First-principles data

Calculations on cadmium hexafluorozirconate in Cmme with DFT (LDA) yield a harmonic average of the effective mass of holes over crystal directions of 2.367 m_e.
Calculations on MnTl2SiTe4 in I-42m with DFT-r2SCAN (remark: doubtful) yield a harmonic average of the effective mass of holes over crystal directions of 1.132 m_e.
With PBEsol+D3, we obtain for silver thiophosphate in Pmn2_1 (-2.4% uniaxial strain parallel to [010]) a harmonic average of the effective mass of holes over crystal directions of 0.796 m_e.
Calculations on C12H12N2Te2 in P-1 (at a pressure of 3 GPa) with r²SCAN+D3(BJ)-ATM yield a harmonic average of the effective mass of holes over crystal directions of 0.906 m_e.
With DFT-PBEsol, we obtain for SnMgCs2Se4 in I-42m a harmonic average of the effective mass of holes over crystal directions of 0.585 m_e, a polycrystalline shear modulus in the Voigt-Reuss-Hill approximation of 10.91 GPa, a polycrystalline Young's modulus (Hill) of 27.84 GPa, an elastic constant C11 of 36.74 GPa and an elastic constant C12 of 9.54 GPa.
With mBJ, we obtain for ordered Cd0.5Zn0.5Te in Pna2_1 (-1.2% uniaxial strain parallel to [001]) a harmonic average of the effective mass of holes over crystal directions of 0.335 m_e.
With r²SCAN+D3(BJ), we obtain for C7H4BrNS in P21 (remark: doubtful) a harmonic average of the effective mass of holes over crystal directions of 3.976 m_e.
With OFR2, we obtain for CrBaLi2O4 in I-42m a harmonic average of the effective mass of holes over crystal directions of 2.574 m_e and a highest spin moment of any atom of 1.746 μB.
Calculations on Sr2AlNbO6 in Fm-3m (+2.25% biaxial strain in the (111) plane, other dimensions held) with DFT-PBEsol (remark: doubtful: the result may have an error that comes from the set-up or the analysis) yield a harmonic average of the effective mass of holes over crystal directions of 1.240 m_e.
Calculations on CsScTe2 in P63/mmc with LDA (VWN) yield a harmonic average of the effective mass of holes over crystal directions of 0.325 m_e.
Calculations on GeHF3 in P6_3 (at a pressure of 8 GPa) with r²SCAN+D3(BJ) yield a harmonic average of the effective mass of holes over crystal directions of 2.188 m_e.
Calculations on WCaS4 in P2/c with DFT-PBEsol (remark: doubtful: the gap is so narrow that the bands may be inverted) yield a harmonic average of the effective mass of holes over crystal directions of 0.559 m_e.
With DFT-r2SCAN, we obtain for BiYO2Se in Cmcm ((100) plane strained biaxially by +2.4%, remaining dimensions unchanged) a harmonic average of the effective mass of holes over crystal directions of 0.637 m_e, an E(ε) − E(0) of 11.96 meV per atom and an average of the two in-plane principal stresses (tension taken as positive) of 4.201 GPa.
Calculations on CdAgTlS2 in P2/c with DFT-PBEsol yield a harmonic average of the effective mass of holes over crystal directions of 0.844 m_e, a polycrystalline shear modulus in the Voigt-Reuss-Hill approximation of 8.14 GPa, a polycrystalline Young's modulus (Hill) of 22.31 GPa, a Poisson's ratio (Voigt–Reuss–Hill average) of 0.371 and a speed of sound (longitudinal, polycrystalline) of 2.461 km s⁻¹.
Calculations on RbClF6 in R-3m with BEEF-vdW (remark: doubtful) yield a harmonic average of the effective mass of holes over crystal directions of 5.616 m_e.
With DFT-r2SCAN, we obtain for SbAl3N4 in Cm a harmonic average of the effective mass of holes over crystal directions of 1.003 m_e.
With SCAN+rVV10, we obtain for Cs8SeSTe2 in P2/m (fixed Rb8SeSTe2 cell) (remark: doubtful) a harmonic average of the effective mass of holes over crystal directions of 1.813 m_e.
Calculations on RuPbO3 in P2_1/m (at a pressure of 2 GPa) with rVV10 yield a harmonic average of the effective mass of holes over crystal directions of 0.508 m_e.
Calculations on LuYH2O2S2 in Pm (+2.4% (001) biaxial strain) with SCAN yield a harmonic average of the effective mass of holes over crystal directions of 1.100 m_e, a median photon energy of the optical transitions of 7.155 eV, an E(ε) − E(0) of 6.781 meV per atom and an average of the two in-plane principal stresses (tension taken as positive) of 3.312 GPa.
Calculations on ZnTe in P-3m1 with DFT (LDA) yield a harmonic average of the effective mass of holes over crystal directions of 0.260 m_e. When ZnTe (phase not stated) is measured, the hole mass is 0.6 m_e (300 K, zincblende and wurtzite not distinguished).
With DFT-PBEsol, we obtain for WHfO5 in C2/m (+1% uniaxial strain parallel to [001]) a harmonic average of the effective mass of holes over crystal directions of 2.144 m_e, an E(ε) − E(0) of 0.573 meV per atom and a uniaxial stress σ (positive in tension) of 1.377 GPa.
Calculations on C5H5NO in P4_12_12 (at a pressure of 6 GPa) with rVV10 yield a harmonic average of the effective mass of holes over crystal directions of 2.365 m_e.
Calculations on ordered ZnSe0.2Te0.8 in Cm (+1% uniaxial strain parallel to [001]) with DFT-r2SCAN yield a harmonic average of the effective mass of holes over crystal directions of 0.246 m_e, an E(ε) − E(0) of 0.679 meV per atom and a uniaxial stress σ (positive in tension) of 0.844 GPa.
With WC, we obtain for HgLi2GeS2Se2 in Fmm2 (remark: doubtful) a harmonic average of the effective mass of holes over crystal directions of 1.028 m_e.